First-principles data

- tetragonal SnCdK2S4(001) surface in I-42m, #121, t_film = 6.7 Å: SevenNet-l3i5 (machine-learned potential) γ_surf 0.5 J m-2
- tetragonal MoNb2(001) surface in I4/mmm, #139, t_film = 14.6 Å: hybrid DFT (HSE06) (remark: doubtful: it includes the strain energy of another functional's geometry) γ_surf 2.6 J m-2
- trigonal W5Ta4(10-10) surface in P-3m1, #164, t_film = 11.7 Å: EAM (force field) γ_surf 2.7 J m-2
- monoclinic GaZnFe4(110) surface in C2/m, #12, t_film = 10.5 Å: DFT (r2SCAN) γ_surf 2.4 J m-2